We ran HSE06 on HfZrO4 (hafnium zirconate) [Pmn2_1, no. 31] (+3% uniaxial strain along [100], other dimensions held) and found that its theoretical smallest valence-to-conduction band gap at the same k-point is 4.908 eV.

We ran PBEsol+DMFT on ZrTiPt [P4/nmm] and found that its largest long-lived d-shell local moment in the paramagnetic state is 0.067 μB, its largest instantaneous d-shell magnetic moment is 1.629 μB and its quasiparticle mass enhancement is 1.075.

We ran PBEsol on AlGa3P3As [Pm, no. 6] and found that its theoretical smallest valence-to-conduction band gap at the same k-point is 1.147 eV.

We ran HISS on CsYIn2Br6 [R3] (remark: without LO-TO splitting) and found that its highest Γ-point phonon frequency is 183 cm-1.